{"formula": "SnHfGe₂O₇", "sg": "C2", "xc": "GW (G₀W₀@HSE06)", "computed largest energy gap near the Fermi level [eV]": 4.952, "computed HOMO-LUMO energy gap ΔEHL [eV]": 4.952}
{"formula": "CaGe2O5", "sg": "P-1", "case": "Nb substituting for Ca, 16.7% Nb", "xc": "HSE06", "remark": "doubtful: the moment doesn't fit the electron count, so bands are partly filled on this k-mesh", "computed largest energy gap near the Fermi level [eV]": 2.403, "computed HOMO-LUMO energy gap ΔEHL [eV]": 0.000, "M_tot per cell [μB]": 2.25, "largest local magnetic moment (spin contribution) [μB]": 1.183}
{"formula": "zinc-blende BePo", "sg": "F-43m", "case": "neutral Be vacancy, 32-atom cell", "xc": "r2SCAN", "computed largest energy gap near the Fermi level [eV]": 1.870, "computed HOMO-LUMO energy gap ΔEHL [eV]": 0.000}
{"formula": "SnGe2SiO8", "sg": "P2/m", "xc": "r²SCAN+rVV10", "computed largest energy gap near the Fermi level [eV]": 2.597, "computed HOMO-LUMO energy gap ΔEHL [eV]": 2.597}
{"formula": "Zn3Mo2O9", "sg": "P21/m", "case": "H substituting for O (site 7 of 7), 1 in 18", "xc": "N12", "remark": "doubtful", "computed largest energy gap near the Fermi level [eV]": 2.663}
{"formula": "red copper oxide", "sg": "Pn3̄m", "case": "tellurium dopant on a copper site, 1 out of 16", "xc": "r2SCAN", "computed largest energy gap near the Fermi level [eV]": 0.434, "computed HOMO-LUMO energy gap ΔEHL [eV]": 0.000, "experimental value": "undoped Cu2O (cuprite, Pn-3m): band gap 2.2 eV"}
{"formula": "LaInZnTe3", "sg": "Cmcm", "case": "Al substituting for Zn, 1 in 6", "xc": "r2SCAN", "computed largest energy gap near the Fermi level [eV]": 1.278, "computed HOMO-LUMO energy gap ΔEHL [eV]": 0.000}
{"formula": "silicon ditelluride", "case": "2D sheet", "xc": "HSE12", "computed largest energy gap near the Fermi level [eV]": 2.589, "computed HOMO-LUMO energy gap ΔEHL [eV]": 2.589}
{"formula": "Tl₂Cr₂PbO₈", "sg": "R3̄m", "case": "cobalt dopant on a chromium site, 1 out of 4", "xc": "r2SCAN", "computed largest energy gap near the Fermi level [eV]": 0.502, "computed HOMO-LUMO energy gap ΔEHL [eV]": 0.000}
{"formula": "wurtzite-stannite Ag₂HgSnSe₄", "xc": "PBEsol0", "remark": "doubtful", "computed largest energy gap near the Fermi level [eV]": 0.519, "computed HOMO-LUMO energy gap ΔEHL [eV]": 0.519}
{"formula": "Cs₂K₂HgSb₂", "sg": "R3̄m", "case": "silver dopant on a mercury site, 1 out of 4", "xc": "r2SCAN", "computed largest energy gap near the Fermi level [eV]": 0.976, "computed HOMO-LUMO energy gap ΔEHL [eV]": 0.000}
{"formula": "bismuth oxyselenide", "sg": "I4/mmm", "case": "tellurium dopant on a selenium site, 12.5% Te substitution", "xc": "HISS+SOC", "computed largest energy gap near the Fermi level [eV]": 0.800, "computed HOMO-LUMO energy gap ΔEHL [eV]": 0.800}
{"formula": "keatite (silicon(IV) oxide)", "sg": "P4₃2₁2", "case": "gallium dopant on a silicon site (site 1 of 2), 1 out of 12", "xc": "HSE06", "computed largest energy gap near the Fermi level [eV]": 6.480, "M_tot per cell [μB]": 1, "largest local magnetic moment (spin contribution) [μB]": 0.157, "experimental value": "undoped SiO2 (phase not stated): band gap 9.0 eV (indirect)"}
{"formula": "NaBa₄CuC₂O₁₀", "sg": "I4̄2m", "case": "neutral vacant carbon site, supercell size: 36 atoms", "xc": "r2SCAN", "remark": "doubtful", "computed largest energy gap near the Fermi level [eV]": 1.278}
{"formula": "argyrodite Li₆PO₅Br", "xc": "r²SCAN+rVV10", "computed largest energy gap near the Fermi level [eV]": 6.063, "computed HOMO-LUMO energy gap ΔEHL [eV]": 6.063}
{"formula": "InSeS", "sg": "P2₁/c", "case": "neutral oxygen in an interstitial position, supercell size: 24 atoms", "xc": "HSE06", "computed largest energy gap near the Fermi level [eV]": 2.136, "computed HOMO-LUMO energy gap ΔEHL [eV]": 2.136}